FeSb2 (iron diantimonide) (space group Pnnm), no spin by DFT (r2SCAN) => theoretical density 8.36 g/cm3, E_coh per atom 3.12 eV per atom; vs experiment: FeSb2 (marcasite, Pnnm): density 8.27 g/cm³ (from X-ray cell)
F6HeK2Si (space group Fm-3m) by r2SCAN+rVV10 => theoretical density 2.80 g/cm3, decomposition energy (negative if stable) 22 meV per atom, E_coh per atom 4.29 eV per atom
F3Li3NiO (space group P4/mmm) by r2SCAN+U => theoretical density 3.74 g/cm3, decomposition energy (negative if stable) 55 meV per atom
AgAs2Nd (space group P4/nmm) by DFT (r2SCAN) => theoretical density 7.69 g/cm3, decomposition energy (negative if stable) 14 meV per atom, DOS at the Fermi level 0.21 per eV per atom
BeCuF6Tl2 (space group C2/c) by DFT (r2SCAN) => theoretical density 6.32 g/cm3, E_coh per atom 4.11 eV per atom
CaMnO6Pd2 (space group C2/m) by r2SCAN+U => theoretical density 5.05 g/cm3, decomposition energy (negative if stable) 173 meV per atom, DOS at the Fermi level 0.19 per eV per atom
BaMg(CO3)2 (barium magnesium carbonate) (space group R-3m) by DFT (r2SCAN) => theoretical density 3.86 g/cm3, decomposition energy (negative if stable) 2 meV per atom, E_coh per atom 5.93 eV per atom; vs experiment: BaMg(CO3)2 (norsethite, R32): density 3.838 g/cm³ (powder, X-ray density)
FeMoO6Sm2 (space group P21/c) by r2SCAN+U => theoretical density 7.43 g/cm3, decomposition energy (negative if stable) 4 meV per atom